{"formula": "rhombohedral GeSbSe3", "sg": "R-3, rhombohedral", "xc": "BEEF-vdW", "remark": "without LO-TO splitting", "highest zone-center phonon [cm-1]": 305}
{"formula": "KZrPO5", "sg": "C2/c", "xc": "r2SCAN", "remark": "without LO-TO splitting", "highest zone-center phonon [cm-1]": 1062}
{"formula": "orthorhombic Sn3Se4", "sg": "Pbam, orthorhombic", "case": "with the lattice vectors of Pb3Se4", "xc": "PET-MAD-S 1.6 (machine-learned potential)", "remark": "without LO-TO splitting", "highest zone-center phonon [cm-1]": 210}
{"formula": "triclinic Nb2TiSnS8", "sg": "P-1, triclinic", "xc": "rVV10", "remark": "without LO-TO splitting", "highest zone-center phonon [cm-1]": 323}
{"formula": "tetragonal Na2InGaSe4", "sg": "I-4, tetragonal", "case": "external pressure of 1 GPa", "xc": "PET-OMat-S (machine-learned potential)", "remark": "without LO-TO splitting", "highest zone-center phonon [cm-1]": 242}
{"formula": "monoclinic Ge3Se2Te", "sg": "C2/c, monoclinic", "xc": "PBEsol", "remark": "without LO-TO splitting", "highest zone-center phonon [cm-1]": 177}
{"formula": "trigonal InGaPSb", "sg": "P3m1, trigonal", "case": "applied [0001]–[1-100] shear of +2.25%", "xc": "r2SCAN", "remark": "without LO-TO splitting", "highest zone-center phonon [cm-1]": 330}
{"formula": "AuCd2AlSe4", "sg": "I-42m", "xc": "HSE06", "remark": "without LO-TO splitting", "highest zone-center phonon [cm-1]": 344}
{"formula": "tetragonal CoNiAl2", "sg": "P4/mmm, tetragonal", "case": "with the lattice vectors of CoNiZn2", "xc": "r2SCAN", "remark": "without LO-TO splitting", "highest zone-center phonon [cm-1]": 331}
{"formula": "orthorhombic Ca2RhCuGa", "sg": "Imm2, orthorhombic", "case": "external pressure of 1.5 GPa", "xc": "HSE06", "remark": "without LO-TO splitting", "highest zone-center phonon [cm-1]": 237}
{"formula": "trigonal Pb5SnS4Se2", "sg": "P-3m1, trigonal", "case": "biaxial ε∥ = +2.4%, (11-20) plane", "xc": "r2SCAN", "remark": "without LO-TO splitting", "highest zone-center phonon [cm-1]": 223}
{"formula": "trigonal In6P3NSb2", "sg": "P3m1, trigonal", "xc": "PBEsol", "remark": "without LO-TO splitting", "highest zone-center phonon [cm-1]": 508}
{"formula": "CaAu2SiSTe3", "sg": "Cm", "xc": "PET-OMat-S (machine-learned potential)", "remark": "without LO-TO splitting", "highest zone-center phonon [cm-1]": 446}
{"formula": "monoclinic AlIn3P3Sb", "sg": "Pm, monoclinic", "case": "ε_[100] = -1.2%, uniaxial", "xc": "PBEsol", "remark": "without LO-TO splitting", "highest zone-center phonon [cm-1]": 416}
{"formula": "rhombohedral IrGe", "sg": "R-3m, rhombohedral", "xc": "PBEsol", "remark": "without LO-TO splitting", "highest zone-center phonon [cm-1]": 238}
{"formula": "hexagonal LaTaSi3", "sg": "P6_3/mmc, hexagonal", "xc": "PET-OMAD-S (machine-learned potential)", "remark": "without LO-TO splitting", "highest zone-center phonon [cm-1]": 498}
{"formula": "CaAl2Si2-type BaCd2As2", "case": "external pressure of 1 GPa", "xc": "PBEsol", "remark": "without LO-TO splitting", "highest zone-center phonon [cm-1]": 171}
{"formula": "tetragonal Ti4Cr", "sg": "I4/m, tetragonal", "case": "(001)-plane biaxial strain: +3%, cell clamped out of plane", "xc": "PBEsol", "remark": "without LO-TO splitting", "highest zone-center phonon [cm-1]": 246}
{"formula": "cubic HfPtNiZn", "sg": "F-43m, cubic", "case": "biaxial ε∥ = -1%, (111) plane", "xc": "PBEsol", "remark": "without LO-TO splitting", "highest zone-center phonon [cm-1]": 180}
{"formula": "monoclinic Ba2CdAl2O6", "sg": "C2/m, monoclinic", "xc": "HISS", "remark": "without LO-TO splitting", "highest zone-center phonon [cm-1]": 953}
{"formula": "trigonal WMo2S5Te", "sg": "P3m1, trigonal", "case": "biaxial ε∥ = -0.5%, (0001) plane", "xc": "GFN1-xTB (tight binding)", "remark": "doubtful: it relaxed to a cell whose proportions differ from the given one's by over 8%; without LO-TO splitting", "highest zone-center phonon [cm-1]": 450}
{"formula": "Cs3Ag3Sb2", "sg": "R-3m", "xc": "PBEsol", "remark": "without LO-TO splitting", "highest zone-center phonon [cm-1]": 200}
{"formula": "trigonal V2Fe", "sg": "P-3m1, trigonal", "case": "with the lattice vectors of V2Ru", "xc": "PBEsol", "remark": "without LO-TO splitting", "highest zone-center phonon [cm-1]": 266}
{"formula": "Sr2Cu2In", "sg": "Immm", "xc": "PET-OMAD-S (machine-learned potential)", "remark": "without LO-TO splitting", "highest zone-center phonon [cm-1]": 137}